Calculated properties

In2AlP3 [P3m1] (at the lattice parameters of In2AlAs3) was studied in DFT (PBE), where its mean distance to the nearest neighbour equals 2.565 Å and its mean distance from the P site to its 4 nearest neighbours equals 2.614 Å.
ZnBi2SnO6 [R3] (uniaxial strain ε = +1% along [11-20]) was studied in DFT (PBEsol), where its theoretical band gap equals 3.0 eV.
GaInPSb [R3m] (uniaxial strain ε = -1.6% along [0001]) was studied in DFT (PBEsol) (remark: without LO-TO splitting), where its highest zone-center phonon frequency equals 338 cm⁻¹.
Within DFT (PBEsol), PbSi6C7 [R3m] is found to have a lattice constant a of 3.163 Å, a lattice constant c of 54.86 Å, a density of 4.819 g/cm³ and a mean distance to the nearest neighbour of 1.899 Å.
Within PBE+D3(BJ), ZrCl4 [P2/c] (uniaxial strain ε = -3% along [010]) is found to have a longest distance from Zr to its first shell of neighbours of 2.667 Å and a mean transverse strain of 0.711 %.
Within DFT (PBEsol), Ta2Mo4CN5 [P3m1] ((0001)-plane biaxial strain: -2%) is found to have a density of states within about 0.4 eV of the Fermi level of 0.374 states/eV per atom.
Within DFT-LDA, TiZrSe4 [P-3m1] is found to have a formation energy of -1.2 eV per atom.
Ca4HfN4 [P-1] ((100)-plane biaxial strain: -1%) was studied in PET-OMat-S (machine-learned potential), where its volume equals 17 Å³ per atom.